tetragonal Cs2ZrBr5I (space group I4mm), potassium substitutional on cesium (K_Cs), site fraction 1/8; MACE-MPA-0 (machine-learned potential); energy of substitution 0.42 eV
(100) tetragonal YZnGa3 surface (space group I4mm), 12.5 Å thin film; DFT-LDA; work function 4.29 eV